{"formula": "InGaP₂ (001) with a TaNi₂ overlayer", "xc": "r²SCAN", "interface energy [J/m²]": 0.53}
{"formula": "4H-SiC (0001) with an Au₂Bi overlayer", "xc": "r²SCAN", "interface energy [J/m²]": 1.06}
{"formula": "SrSi on Si(110), with segregated Ge", "xc": "r²SCAN", "interface energy [J/m²]": 0.53}
{"formula": "Ge (001) with a RuB₂ overlayer", "xc": "r²SCAN", "interface energy [J/m²]": 1.45}